Computed values

Y2Sc2GaN5 in Immm, orthorhombic was studied in r²SCAN, where its volume equals 12.5 A^3/atom. Hf2SiO in P6_3/mmc, hexagonal was studied in HSE12s+SOC, where its volume equals 14.5 A^3/atom. Within vdW-DF-cx, TiPtNiZn in I-4m2 (-2.25% uniaxial strain along [100]) is found to have a volume of 13.4 A^3/atom. Within PET-OMAD-S (machine-learned potential), Ga3AlSb2P2 in Cmm2, orthorhombic is found to have a volume of 24.1 A^3/atom.